Calculated properties

SrNiPdSi (P6₃mc) by WC -> near-Fermi-level density of states (DOS, window half-width ≈ 0.2 eV) 0.549 states/eV per atom, energy relative to the R3m phase -1.82 meV/atom
Ir₅CuAl₄ (P4/mmm), -1.5% biaxial strain in the (001) plane, other dimensions held by optB88-vdW -> near-Fermi-level density of states (DOS, window half-width ≈ 0.2 eV) 0.258 states/eV per atom
rocksalt InN by PBEsol -> near-Fermi-level density of states (DOS, window half-width ≈ 0.2 eV) 0.021 states/eV per atom
MgHf₂B₆ (P6/mmm), on the lattice of MgNb2B6 by HLE17 -> near-Fermi-level density of states (DOS, window half-width ≈ 0.2 eV) 0.152 states/eV per atom
RhCu5 (Cmmm) by r²SCAN+SOC -> near-Fermi-level density of states (DOS, window half-width ≈ 0.2 eV) 0.461 states/eV per atom
BaCuZn₂ (R3m) by LDA -> near-Fermi-level density of states (DOS, window half-width ≈ 0.2 eV) 0.608 states/eV per atom, average band velocity magnitude at EF 5.280 10⁵ m/s
hexagonal Cr₂N, +3% uniaxial strain along [1-100], other dimensions held by r2SCAN -> near-Fermi-level density of states (DOS, window half-width ≈ 0.2 eV) 1.019 states/eV per atom, uniaxial normal stress (compression negative) 13.85 GPa
Co₃Al₃Si (R-3m) by r2SCAN -> near-Fermi-level density of states (DOS, window half-width ≈ 0.2 eV) 0.369 states/eV per atom, spin polarization P close to the Fermi level 21.99 %, Hill shear modulus 103.6 GPa, E_Hill 259.0 GPa, second-order elastic constant C11 333.7 GPa, second-order elastic constant C12 112.3 GPa